First-principles data

LAK on r2SCAN geometries predicts that an H on metal at interstitial H (charge -1) in amorphous In-Zn oxide (In:Zn = 1:5) (remark: such values missed their lab check, which had only other elements; a learned potential made the glass; some sites aren't minima in HSE06; some sites include a lasting rearrangement of the glass; most sites probably have a lower form) has an average absolute quadrupolar coupling constant C_Q of H-2, 6 sites bonded to 3 Zn of 0.057 MHz.
LAK on r2SCAN geometries gives an H on metal at interstitial H (charge -1) in amorphous phase of In-Ga-Zn-O with 4:1:1 cation stoichiometry (remark: such values missed their lab check, which had only other elements; a learned potential made the glass; some sites aren't minima in HSE06; some sites include a lasting rearrangement of the glass; most sites probably have a lower form) an avg. absolute ²H QCC (C_Q, 28 sites) of 0.058 MHz, a magnitude of the ²H NQCC C_Q, lowest of 28 sites of 0.029 MHz, a maximum magnitude of the ²H quadrupolar coupling constant C_Q over 28 sites of 0.083 MHz, a 1σ dispersion in the magnitude of C_Q (e²qQ/h) for ²H over 28 sites of 0.015 MHz and an average absolute quadrupolar coupling constant C_Q of H-2, 7 sites bonded to 2 In of 0.055 MHz.